Calculated properties

Crystal & Space group & System & Method & Strain energy [meV/atom] & Shear stress [GPa] \\
\hline
Ga8P3As3Sb2 & Pm & +5.4% shear strain between [001] and [010] & PBEsol & 7.015 & 1.793 \\